Calculated properties

compound	symmetry	case	method	remark	result
CaLa₃Te₄	Cmmm	neutral Ca self-interstitial, calculated in a cell of 32 atoms	DFT-r2SCAN	-	density of states within about 0.4 eV of the Fermi level 0.580 states/eV per atom
AuSn₃Sb	P2₁/c	(001) surface plane, d_slab = 17.8 Å	DFT-PBEsol	-	surface energy 0.38 J/m2
Sr₂CrN₃	P-1	Ba atom occupying a Sr lattice site (site 1 of 2), site fraction 1/12	DD-RSH-CAM+SOC	-	computed widest gap near the Fermi level 2.768 eV; computed gap between filled and empty levels 2.768 eV
HfZr3Nb	P-1	-	DFT-PBEsol	-	volume 21.1 Å³/atom
TeSe₂	R-3m	two-dimensional structure, number of layers: 1	PET-OMat-S+D3(BJ) (machine-learned potential)	-	cleavage energy 0.34 J/m2
AgZnPSO₃	P1	-	DFT-r2SCAN	-	formation energy -1.44 eV/atom
Hf₃Si₂	P4/mbm	(100) surface plane, d_slab = 7.0 Å	DFT-PBEsol	-	work function 3.89 eV
SiSSe	P2₁/c	two-dimensional structure, 2 monolayers	mTASK	-	electron affinity 2.17 eV
TlCuBiCl₆	C2	-	DFT (LDA)	-	largest spin moment on one atom 0.464 μB
MoPt2	Immm	(100) surface, 5.5 Å film	DFT-HSE06	doubtful: it includes the strain energy of another functional's geometry	surface energy 2.26 J/m2
Mg₅Sb	Cmmm	(100) surface plane, d_slab = 11.1 Å	DFT (LDA)	-	work function 3.36 eV
Nb2WMo4	R3m	Ta substituting for Nb (site 1 of 2), 1 in 8	r²SCAN+SOC	-	density of states within about 0.4 eV of the Fermi level 0.477 states/eV per atom
monoclinic Ag₂CO₃	-	Pt atom occupying an Ag lattice site, site fraction 1/12	DFT-r2SCAN	doubtful: the result may have an error that comes from the set-up or the analysis	mean distance from the doped site to its 3 nearest neighbours 2.223 Å
MnCu2In	Fm-3m	-	DFT-r2SCAN	-	density of states within about 0.4 eV of the Fermi level 0.327 states/eV per atom; spin polarisation near the Fermi level -18.36 %; largest spin moment on one atom 4.059 μB
AgBGeO₄	I-4	(100) surface plane, d_slab = 9.7 Å	DFT-HSE06	-	computed band gap 3.29 eV
TiSn₂TaSe₃S₅	Pm	-	r²SCAN+D3(BJ)	-	density 5.206 g/cm³; mean distance to the nearest neighbour 2.506 Å; lattice constant a 5.957 Å; lattice constant b 3.572 Å; lattice constant c 12.94 Å; β of the conventional cell 90.28 °
In₃GaAl₄N₈	Pm	neutral Al monovacancy (site 3 of 4), calculated in a cell of 32 atoms	MS-PBEl	-	computed widest gap near the Fermi level 0.274 eV; computed gap between filled and empty levels 0.274 eV
La₃Al₃Si	Imm2	(010) surface plane, d_slab = 8.8 Å	r²SCAN+SOC	doubtful: it includes the strain energy of another functional's geometry	surface energy 1.19 J/m2
ScSCl	Pmmn	two-dimensional structure, number of layers: 1	SevenNet-0+D3(BJ) (machine-learned potential)	-	cleavage energy 0.18 J/m2
FrRbMnF₆	F-43m	(110) surface plane, d_slab = 6.3 Å	DFT-r2SCAN	-	computed band gap 3.75 eV
FeIr4Rh3	C2/m	(010) surface, 4.0 Å film	DFT-PBEsol	-	magnetic moment 0.28 μB/atom
RhPt₄Cu₇	P-3m1	-	HSEsol	-	bulk modulus 213 GPa
Ca₃WN₃	P6₃/m	(0001) surface plane, d_slab = 5.0 Å	DFT-r2SCAN	doubtful: the reference from which the result counts may be unsound	surface energy 0.71 J/m2
Y₃Co₂Zn	P4/mmm	(110) surface plane, d_slab = 7.1 Å	DFT-r2SCAN	doubtful: it includes the strain energy of another functional's geometry	surface energy 1.39 J/m2
β1-Ni₃Si	-	Pb atom occupying a Si lattice site, site fraction 1/8	DFT-HSE06	-	density of states within about 0.4 eV of the Fermi level 0.432 states/eV per atom
NiCu4Al5	P4/mmm	(101) surface, 11.6 Å film	mBEEF	-	density of states within about 0.2 eV of the Fermi level 0.296 states/eV per atom
MgCdZn3Te5	Cm	-	WC	-	hole mass (harmonic mean over directions) 0.217 m_e
Ta₃AlC₂ MAX phase	-	Ge atom occupying a C lattice site, site fraction 1/16	TM	doubtful: it includes the strain energy of another functional's geometry	substitution energy 4.81 eV
Ti3InN2	P63/mmc	neutral In vacancy, 48-atom cell, from the pure elements	DFT-HSE06	doubtful: it includes the strain energy of another functional's geometry	formation energy 1.90 eV
TiTaNb2Co8	P3m1	Fe substituting for Co (site 4 of 4), 1 in 24	DFT-PBEsol	-	substitution energy -0.03 eV
TiNb4Ge3	I4/mcm	-	DFT-PBEsol	-	density of states within about 0.4 eV of the Fermi level 0.643 states/eV per atom
Rh₃Pt₁₃	Amm2	-	r²SCAN-L	-	density of states within about 0.4 eV of the Fermi level 1.605 states/eV per atom